| Compound | Symmetry | System | Functional | Remark | Result |
|---|---|---|---|---|---|
| SrIn2Se2S2 | Cccm | electrons | HSE06+SOC | - | thermoelectric power (TEP) at 600 K with doping of 1e+18 per cubic centimetre -486 μV K⁻¹; thermoelectric power (TEP) at 600 K with doping of 1e+19 per cubic centimetre -300 μV K⁻¹; thermoelectric power (TEP) at 600 K with doping of 1e+20 per cubic centimetre -171 μV K⁻¹; thermoelectric power (TEP) at 600 K with doping of 1e+21 per cubic centimetre -58 μV K⁻¹ |
| Li$_{8}$N$_{2}$Se | I4$_{1}$md | - | r2SCAN | signs depend on the cell's orientation | piezoelectric matrix element e$_{15}$ (stress-charge form) 0.61 C m⁻²; piezoelectric matrix element e$_{31}$ (stress-charge form) 0.27 C m⁻²; piezoelectric matrix element e$_{33}$ (stress-charge form) -0.13 C m⁻² |
| ScSiSe$_{3}$ | R$\bar{3}$ | electron carriers | HSE06+SOC | - | maximum power factor divided by relaxation time at 300 K 17 ×10¹⁰ W/(m K² s); maximum power factor divided by relaxation time at 600 K 34 ×10¹⁰ W/(m K² s); maximum power factor divided by relaxation time at 900 K 48 ×10¹⁰ W/(m K² s) |
| CuSeO4 | C2/c | at 300 K | r2SCAN | - | v$_{median}$ of heat carriers along the axis of smallest κ 1.5 km/s; median relaxation time of heat-carrying phonons along the lowest-κ direction 14 ps |
| crednerite (MnCuO$_{2}$) | - | at 300 K | r2SCAN+U | - | κ$_{L}$ 23 W/mK; lattice thermal conductivity without isotope scattering 24 W/mK; lattice thermal conductivity at a crystallite size of 100 nm 12 W/mK; lattice heat diffusivity 8.4 mm²/s; volumetric heat capacity at constant volume 2.79 MJ/(m³ K); anharmonic phonon linewidth as a percentage of phonon frequency (weighted by heat capacity) 1.7 |
| Mo$_{2}$ZnO$_{7}$ | P2$_{1}$ | - | r2SCAN | signs depend on the cell's orientation | electro-optical coefficient r22 -10.8 pm/V; electro-optical coefficient r52 2.83 pm/V; electro-optical coefficient r12 -2.20 pm/V; electro-optical coefficient r61 -1.43 pm/V; electro-optical coefficient r32 -1.06 pm/V; electro-optical coefficient r43 -0.96 pm/V |
| coulsellite (AlMg$_{3}$CaNa$_{3}$F$_{14}$) | - | p-type carriers | HSE06+SOC | The holes are so heavy that they may hop rather than move in bands, which the calculation assumes | thermoelectric power (TEP) at 900 K with doping of 1e+18 per cubic centimetre 925 μV K⁻¹; thermoelectric power (TEP) at 900 K with doping of 1e+19 per cubic centimetre 727 μV K⁻¹; thermoelectric power (TEP) at 900 K with doping of 1e+20 per cubic centimetre 528 μV K⁻¹; thermoelectric power (TEP) at 900 K with doping of 1e+21 per cubic centimetre 332 μV K⁻¹ |
| delafossite copper scandium oxide | R$\bar{3}$m | p-type carriers | HSE06+SOC | - | thermoelectric power (TEP) at 300 K with doping of 1e+18 per cubic centimetre 794 μV K⁻¹; thermoelectric power (TEP) at 300 K with doping of 1e+19 per cubic centimetre 596 μV K⁻¹; thermoelectric power (TEP) at 300 K with doping of 1e+20 per cubic centimetre 397 μV K⁻¹; thermoelectric power (TEP) at 300 K with doping of 1e+21 per cubic centimetre 200 μV K⁻¹ |